First-principles data

N-for-O substitution in amorphous In-Ga oxide with 1 In to every 5 Ga, at an O site originally bonded to Ga at 1.87 Å, Ga at 1.91 Å, Ga at 1.92 Å
functional: hybrid DFT (HSE06)
remark: a learned potential made the glass; not checked against measurements, and a related check on crystals missed; one site in one model
trap level E_t − E_v (-/+): 2.47 eV

amorphous InGaZnO4 (a-InGaZnO4), O atom (neighbours Ga at 1.79 Å (which has 3 O), In at 2.08 Å (5 O), In at 2.21 Å (6 O); 2.58 Å from the defect) at an O vacancy (charge +1; the missing O was bonded to 1 In, 1 Ga and 1 Zn; nearest metals Ga at 1.8 Å, In at 2.1 Å, Zn at 2.7 Å, Zn at 3.0 Å and Ga at 3.4 Å)
functional: HSE06 on r2SCAN geometries
remark: a learned potential made the glass; this form is never the stable one in HSE06
s-orbital spin population in the atom's PAW sphere: 0.007 electrons
p-orbital spin population in the atom's PAW sphere: 0.074 electrons

monoclinic P21/c HfO2 doped with 6.25% Si on the cation sites, clamped to the polar phase's (001) plane at -2% biaxial strain, in its own lowest orientation, one quasi-random Hf30Si2O64 cell
functional: r2SCAN+rVV10
remark: not checked against measurements
energy referenced to the polar Pca21 film: -32.6 meV per formula unit

(0001) surface of graphite, one impact of a neutral 56 eV Ar atom, incident along the normal, aimed at a point 0.1 Å from the middle of the widest gap between the top atoms, on a line that passes 1.32 Å from C at the top and 1.36 Å from C at the top, slab at 0 K, at the moment of the greatest force on the projectile
functional: r2SCAN molecular dynamics
remark: one trajectory, not a mean
force acting on the projectile: 37.2 eV/Å
instantaneous distance of the projectile from the nearest carbon atom: 1.75 Å
depth of the impinging particle referenced to the topmost atom of the host (positive downwards): -0.98 Å

the gas-phase dissociative electron attachment e⁻ + TeO(OH)2 → TeO(OH)⁻ + OH
functional: r2SCAN-D4//ωB97X-D3(BJ)
remark: not checked against measurements
thermochemical reaction threshold ΔE(0 K): 1.55 eV

step in which adsorbed CH3C(CH3)O and adsorbed O react to give adsorbed CH3C(CH2)O and adsorbed OH on Mo(110)
functional: harmonic transition-state theory on r2SCAN+rVV10//rev-vdW-DF2
remark: the same calculation in rev-vdW-DF2 missed its lab check on barriers
log10 of the forward rate constant in site⁻¹ s⁻¹ at 200 °C and unit coverages: -0.1
log10 of the forward rate constant in site⁻¹ s⁻¹ at 300 °C and unit coverages: 2.1
log10 of the forward rate constant in site⁻¹ s⁻¹ at 400 °C and unit coverages: 3.7
log10 of the reverse reaction rate per site in s⁻¹ at unit coverages and 300 °C: 6.1

gallium monophosphide, defect pair of a P monovacancy and a Si substitutional on Ga, in its lowest form at each charge
functional: DD-r2SCAN
remark: not checked against measurements
lowest eigenvalue of the elastic dipole tensor in charge state 0 (positive for lattice expansion): -18.6 eV
P_2 (q = 0), elastic dipole tensor eigenvalue with P_1 ≤ P_2 ≤ P_3 (positive for expansion): -8.0 eV
highest principal component of the elastic dipole tensor, P_max (charge state 0, positive for expansion of the host): 2.0 eV

Ta6Ga5 [P63/mmc], r2SCAN structure
functional: HSE06 + Boltzmann transport with a constant relaxation time
remark: the same calculation in r2SCAN missed its lab check on Hall coefficients for a constant mean free path
ordinary low-field Hall coefficient R_H for B ∥ a at 295 K (negative for electrons): 9.94 ×10⁻¹⁰ m³/C
ordinary weak-field Hall coefficient at 295 K with the field along the c axis (negative for electron-like carriers): 6.16 ×10⁻¹⁰ m³/C
direction-averaged ordinary low-field Hall coefficient R_H at 295 K (negative for electrons): 8.68 ×10⁻¹⁰ m³/C

the reaction C2H6* → C2H5* + H* on Al/Ir-terminated IrAl(110)
functional: harmonic transition-state theory on r2SCAN+rVV10//rev-vdW-DF2
remark: the same calculation in rev-vdW-DF2 missed its lab check on barriers
log10 of the forward rate constant in s⁻¹ at 200 °C: 7.0
log10 of the forward rate constant in s⁻¹ at 300 °C: 7.7
log10 of the forward rate constant in s⁻¹ at 400 °C: 8.2
log10 of the reverse reaction rate per site in s⁻¹ at unit coverages and 300 °C: 6.6
log10 of the reactive sticking coefficient at 300 °C: -4.0

rutile TiO2 supercell (16 formula units) containing 1 oxygen vacancy and 2 Al substituting for Ti, lowest arrangement found, (110) film at 0% biaxial strain, space group Fmm2, the ideal rutile cell's axes a ≤ b
functional: DFT (LDA)
remark: the same calculation in r2SCAN+rVV10 missed its lab check; functionals disagree on whether it's polar; for one orientation of the dopants; the cell is polar, so this may be a frozen ferroelectric's response; r2SCAN+rVV10 missed a lab check of how strain shifts anatase's soft mode; undoped rutile TiO2 comes out much too soft
frequency of the soft mode polarized along a: 84 cm⁻¹
b-axis soft-mode frequency: 84 cm⁻¹
soft-mode frequency along the c axis: 56 cm⁻¹
soft-mode fraction of the ionic dielectric constant along a: 0.38
proportion of the ionic dielectric response along b arising from the soft phonon: 0.38
soft-mode share of the c-axis lattice permittivity: 0.71

RuAl [Pm-3m], randomly placed Cl atoms on Ru sites, 2.8 per 100 lattice sites, or 6% of the Ru sites
functional: DFT-PBEsol
r.m.s. atomic displacement √⟨u²⟩ relative to the lattice sites: 0.14 Å
largest principal strain against the perfect crystal at equal volume (in any cell, uncertain by up to 2 points): 0.1 %

Heusler Rh2CuSn, (111) top surface, current in that plane and perpendicular to [10-1], single crystal with fully diffuse surfaces
functional: r2SCAN + a Boltzmann size-effect model
remark: not checked against measurements; its bulk resistivity comes from a calculation that missed its lab check
electrical resistivity as a 5 nm thin film at 295 K: 17.9 uOhm cm
electrical resistivity as a 10 nm thin film at 295 K: 11.6 uOhm cm
electrical resistivity as a 20 nm thin film at 295 K: 8.10 uOhm cm